Computed values

| Formula | Symmetry | Functional | Remark | Enthalpy of mixing ΔH_mix from the Pa-3 end members RuTe2 and RuSe2 [meV atom⁻¹] |
|---|---|---|---|---|
| RuTeSe | P213, no. 198 | PBE0 | doubtful: it includes the strain energy of another functional's geometry | 9.442 |